initially clean rutile TiO2(110) with 5.2 adsorbed HBr molecules per nm², 1.15 nm² supercell
functional: r2SCAN+rVV10
remark: a rebuilt layer, which a real surface needn't reach; sensitive to the slab's thickness
average H-O distance for added H with 1 bonded O neighbors: 0.990 angstrom